Calculated properties

## Ga$_3$N$_2$As (Imm2, no. 44), applied [100]–[010] shear of +4.5%
DFT-PBE results
⟨d$_{NN}$⟩: 2.061 Å
minimum first-shell distance around As: 2.381 Å
first-shell As bond distance (max.): 2.431 Å

## AlGaAs2 (P3m1), on the lattice of AlGaP2
DFT-PBE results
⟨d$_{NN}$⟩: 2.383 Å
mean distance between the arsenic site and the 4 closest atoms: 2.384 Å

## ZrSi$_2$N$_4$ (P2$_1$/m, no. 11), constrained to the GeSi$_2$N$_4$ lattice
DFT-PBEsol results
⟨d$_{NN}$⟩: 1.751 Å
mean distance between the zirconium site and the 4 closest atoms: 2.011 Å

## Sn$_3$PbBa$_2$O$_9$ (P4/mmm, no. 123), applied [100]–[001] shear of +3.6%
DFT-PBE results
⟨d$_{NN}$⟩: 2.239 Å
minimum first-shell distance around Ba: 2.906 Å
first-shell Ba bond distance (max.): 3.005 Å

## AgNb (P4/nmm, no. 129), (001) biaxial strain, ε$_∥$ = +1%, ε$_⊥$ = 0
DFT-r2SCAN results
⟨d$_{NN}$⟩: 2.808 Å
minimum first-shell distance around Ag: 2.830 Å
first-shell Ag bond distance (max.): 3.456 Å

## TaTe$_2$ (tantalum ditelluride), 2D sheet
DFT-PBE results
⟨d$_{NN}$⟩: 2.815 Å
out-of-plane distance between the outermost atoms: 3.663 Å
cell length a: 3.703 Å
mean distance between the tellurium site and the 3 closest atoms: 2.815 Å

## Ba2ZrHfO6 (P4/mmm), on the lattice of Ba2ZrTiO6
DFT-PBE results
⟨d$_{NN}$⟩: 2.237 Å
mean distance between the hafnium site and the 6 closest atoms: 2.067 Å

## NiPS3 (C2/m), +3% biaxial strain in the (001) plane, other dimensions held
PBE+D3(BJ) results
⟨d$_{NN}$⟩: 2.137 Å
minimum first-shell distance around P: 2.058 Å
first-shell P bond distance (max.): 2.169 Å

## NiCoSi$_4$ (P4/mmm, no. 123), uniaxial [100] strain of +1.5%, laterally clamped
DFT-PBE results
⟨d$_{NN}$⟩: 2.332 Å
minimum first-shell distance around Si: 2.323 Å
first-shell Si bond distance (max.): 2.744 Å

## GeSi$_9$C$_2$ (Pm, no. 6), uniaxial [100] strain of +2%, laterally clamped
DFT-PBEsol results
⟨d$_{NN}$⟩: 2.097 Å
minimum first-shell distance around C: 1.922 Å
first-shell C bond distance (max.): 2.063 Å

## In4Al4N5P3 (Pm), on the lattice of Ga4Al4N5P3
DFT-PBE results
⟨d$_{NN}$⟩: 1.991 Å
first-shell ⟨d⟩ at the In site: 2.129 Å

## InAsF$_4$ (Cmmm, no. 65), constrained to the AgAsF$_4$ lattice
DFT-PBEsol results
⟨d$_{NN}$⟩: 2.082 Å
mean distance between the indium site and the 6 closest atoms: 2.451 Å

## Nb$_5$C$_6$ (P6$_3$/mcm, no. 193), constrained to the Nb$_5$N$_6$ lattice
DFT-r2SCAN results
⟨d$_{NN}$⟩: 2.159 Å
mean distance between the carbon site and the 5 closest atoms: 2.165 Å

## LaCuOSe (lanthanum copper oxyselenide) (P4/nmm, no. 129), uniaxial [100] strain of +2%, laterally clamped
DFT-PBEsol results
⟨d$_{NN}$⟩: 2.419 Å
minimum first-shell distance around Cu: 2.484 Å
first-shell Cu bond distance (max.): 2.507 Å

## PtTiSiP (P4/nmm, no. 129), constrained to the ZrPtSiP lattice
DFT-PBEsol results
⟨d$_{NN}$⟩: 2.618 Å
mean distance between the titanium site and the 12 closest atoms: 2.897 Å

## Zn$_3$CdS$_2$Se$_2$ (Cmm2, no. 35), (100) biaxial strain, ε$_∥$ = +2.4%, ε$_⊥$ = 0
DFT-PBE results
⟨d$_{NN}$⟩: 2.469 Å
minimum first-shell distance around Zn: 2.422 Å
first-shell Zn bond distance (max.): 2.523 Å

## Y2ZrO5 (Pnma), +3% uniaxial strain along [001], other dimensions held
DFT-PBEsol results
⟨d$_{NN}$⟩: 2.129 Å
minimum first-shell distance around O: 1.954 Å
first-shell O bond distance (max.): 2.434 Å

## Al$_2$LuScO$_6$ (P-3m1, no. 164), applied [0001]–[1-100] shear of +2.25%
DFT-PBE results
⟨d$_{NN}$⟩: 1.929 Å
minimum first-shell distance around Sc: 2.133 Å
first-shell Sc bond distance (max.): 2.155 Å

## C (carbon), 2D sheet, isotropic in-plane strain of +0.5%
DFT-r2SCAN results
⟨d$_{NN}$⟩: 1.425 Å
out-of-plane distance between the outermost atoms: 0.000 Å
minimum first-shell distance around C: 1.425 Å
first-shell C bond distance (max.): 1.425 Å

## RuCoNi2Si8 (Cm), +3.6% shear strain between [100] and [010]
DFT-PBE results
⟨d$_{NN}$⟩: 2.334 Å
minimum first-shell distance around Si: 2.310 Å
first-shell Si bond distance (max.): 2.969 Å

## perovskite potassium zinc fluoride (Pm-3m, no. 221), constrained to the KNiF$_3$ lattice
DFT-PBEsol results
⟨d$_{NN}$⟩: 2.153 Å
mean distance between the zinc site and the 6 closest atoms: 1.988 Å

## Pt$_2$CsSe$_3$ (R-3m, no. 166), (10-10) biaxial strain, ε$_∥$ = +2%, ε$_⊥$ = 0
DFT (LDA) results
⟨d$_{NN}$⟩: 2.623 Å
minimum first-shell distance around Se: 2.437 Å
first-shell Se bond distance (max.): 2.521 Å

## CsSc3Au2Te6 (C2/m), +1.5% uniaxial strain along [010], other dimensions held
DFT (LDA) results
⟨d$_{NN}$⟩: 2.864 Å
minimum first-shell distance around Sc: 2.811 Å
first-shell Sc bond distance (max.): 2.957 Å

## VBiSe$_4$ (P-6m2, no. 187), (0001) biaxial strain, ε$_∥$ = +1.5%, ε$_⊥$ = 0
PBE+D3(BJ) results
⟨d$_{NN}$⟩: 2.723 Å
minimum first-shell distance around Se: 2.558 Å
first-shell Se bond distance (max.): 2.889 Å

## GaKSSe, 2D sheet
DFT-PBE results
⟨d$_{NN}$⟩: 2.787 Å
out-of-plane distance between the outermost atoms: 7.024 Å
cell length a: 3.628 Å
mean distance between the potassium site and the 4 closest atoms: 3.259 Å

## orthorhombic zinc monoarsenide, uniaxial [010] strain of +2.4%, laterally clamped
DFT-PBE results
⟨d$_{NN}$⟩: 2.499 Å
minimum first-shell distance around As: 2.469 Å
first-shell As bond distance (max.): 2.721 Å

## Ti$_2$PbSrO$_6$ (P4/mmm, no. 123), (001) biaxial strain, ε$_∥$ = +1%, ε$_⊥$ = 0
DFT-r2SCAN results
⟨d$_{NN}$⟩: 2.134 Å
minimum first-shell distance around Pb: 2.804 Å
first-shell Pb bond distance (max.): 2.816 Å

## GeInSbSe4 (I-4m2), on the lattice of GeBiSbSe4
DFT (LDA) results
⟨d$_{NN}$⟩: 2.796 Å
mean distance between the indium site and the 6 closest atoms: 2.820 Å

## Y2S3, sheet, on the lattice of Y2Se3
DFT-PBE results
⟨d$_{NN}$⟩: 2.717 Å
out-of-plane distance between the outermost atoms: 5.797 Å
first-shell ⟨d⟩ at the S site: 2.814 Å

## A-gadolinium oxide, (0001) biaxial strain, ε$_∥$ = +2%, ε$_⊥$ = 0
DFT-PBEsol results
⟨d$_{NN}$⟩: 2.336 Å
minimum first-shell distance around O: 2.265 Å
first-shell O bond distance (max.): 2.622 Å

## HfWN2 (P-3m1), +1% biaxial strain in the (10-10) plane, other dimensions held
DFT-PBEsol results
⟨d$_{NN}$⟩: 2.222 Å
minimum first-shell distance around W: 2.203 Å
first-shell W bond distance (max.): 2.204 Å

## ZnCd$_2$SeTe$_2$ (Imm2, no. 44), applied [010]–[001] shear of +2.25%
DFT (LDA) results
⟨d$_{NN}$⟩: 2.612 Å
minimum first-shell distance around Cd: 2.622 Å
first-shell Cd bond distance (max.): 2.753 Å